Simulation summary

Calculations on an O vacancy near the interface of amorphous Al2O3 on bixbyite In2O3(001) (0.1 Å into the amorphous Al2O3 from interface 1) with TASK (remark: one site in one model; a nearby site is lower; a lower state of another sort isn't counted; includes a wider rearrangement of the stack; a lower structure may be missing; the same calculation in HSE06 missed its lab check) yield an E(+2/0) − E<sub>V</sub> in bixbyite In<sub>2</sub>O<sub>3</sub> of 2.04 eV.